bare Ru(0001) versus hydroxylated monoclinic ZrO2(-111), with 4.5 bridging OH per nm², initial uptake of bis(ethylcyclopentadienyl)ruthenium after the inhibitor trimethoxy(propyl)silane (100 Pa; a layer with a one-molecule gap in each cell wherever it stays), precursor at 10 Pa by transition-state theory on optB88-vdW//r²SCAN+rVV10 (no better than guessing on published processes) (remark: r2SCAN+rVV10 missed its lab check on sticking probabilities; first steps on ideal surfaces, not a film's selectivity; this approach missed its lab check on selectivity; uptake on ZrO2 may be too low) => log10 of the relative uptake rate on Ru(0001) versus ZrO2 at 250 °C 20.7, log10 of the relative uptake rate on Ru(0001) versus ZrO2 at 350 °C 18.3